{"compound": "Al3As2GaIn2P4", "space_group": "#5", "method": "optB88-vdW", "remark": "doubtful: it includes the strain energy of another functional's geometry", "energy of mixing ΔE_mix (reference states: InAl2P2As and InGa2P2As, both in space group Imm2) [meV per atom]": 4.337}